Calculated properties

Crystal & Symmetry & System & Functional & Remark & Result \\
\hline
Ir$_5$Pt & Cmmm & ε$_{biax}$ = +1% in the (001) plane & HSE12s & - & calculated band gap 0.00 eV \\
Rh$_4$Ta$_3$Ti & I4/mmm & - & DFT-PBEsol & - & elastic stiffness c33 391.8 GPa; elastic stiffness c44 108.2 GPa; Voigt-Reuss-Hill Poisson ratio ν$_{VRH}$ 0.349; longitudinal wave velocity of the polycrystalline aggregate 5.115 km/s; v$_t$ (polycrystal) 2.465 km/s; Debye temperature from elastic constants 333.3 K \\
Al$_4$AuCaGe$_2$ & R$\bar{3}$m & - & DFT-PBEsol & without LO-TO splitting & highest Γ-point phonon frequency 310 cm⁻¹ \\
O$_4$PtRu & Cmmm & at p = 6 GPa & HSE12s+SOC & - & volume 10.2 Å³/atom \\
MoNb$_2$S$_4$Se$_4$W & Pmm2 & - & DFT (LDA) & doubtful: it includes the strain energy of another functional's geometry & formation energy referenced to the P$\bar{6}$m2 phases of MoNbS$_2$Se$_2$ and WNbS$_2$Se$_2$ 0.060 meV per atom \\
Ba3La & Cmmm & - & DFT-HSE06 & doubtful & average band velocity magnitude at E$_F$ 2.638 10⁵ m/s \\
MgPb$_4$S$_3$SeTe & Cm & - & PET-OMAD-S (machine-learned potential) & - & G$_H$ 22.34 GPa; isotropic Young's modulus in the Voigt–Reuss–Hill (VRH) scheme 57.75 GPa; highest phonon frequency at q = 0 for the cell used in the calculation 218.4 cm⁻¹; formation energy referenced to the C2/m phases of MgPb$_4$S$_4$Se and MgPb$_4$Te$_4$Se 22.16 meV per atom; Voigt-Reuss-Hill Poisson ratio ν$_{VRH}$ 0.292; longitudinal wave velocity of the polycrystalline aggregate 3.223 km/s \\
LiVI3 & P63/mmc & - & MACE-MPA-0 (machine-learned potential) & not the ground state & formation energy per atom -0.63 eV atom⁻¹ \\
CaAgYZn & P4mm & - & DFT-HSE06 & doubtful & N(E) within ~0.2 eV of E$_F$ 0.606 states/eV per atom \\
Ge$_6$Pb$_2$SiSn$_7$ & Pm & - & DFT (LDA) & - & N(E) within ~0.4 eV of E$_F$ 0.081 states/eV per atom; formation energy referenced to the Pm phases of Sn$_7$Ge$_6$Si$_3$ and Sn$_7$Ge$_6$Pb$_3$ 8.903 meV per atom \\
Ge$_4$SSr$_2$Te$_5$ & C2/m & - & MACE-MPA-0 (machine-learned potential) & without LO-TO splitting & highest Γ-point phonon frequency 258 cm⁻¹ \\
GaLu$_3$Zn$_2$ & P4/mmm & - & HSEsol & - & volume 20.7 Å³/atom \\
rhombohedral CNi$_3$ & - & ε$_{biax}$ = +2.4% in the (0001) plane & DFT (LDA) & - & calculated band gap 0.00 eV \\
Ca$_2$F$_6$Sr & P$\bar{3}$1m & ε$_{biax}$ = +1.6% in the (0001) plane & HISS & - & volume 17.0 Å³/atom \\
O$_6$Pb$_3$Sn & R$\bar{3}$ & +1% uniaxial strain parallel to [11$\bar{2}$0] & RS-DDH & - & calculated band gap 1.80 eV \\
Cl$_5$FKNa$_2$Pd & Cm & - & DFT-r2SCAN & - & calculated density 2.692 g/cm^3; average nearest-neighbor distance 2.353 Å; a 8.628 Å; cell length b 10.44 Å; cell length c 5.805 Å; interaxial angle β in the conventional cell 113.8 ° \\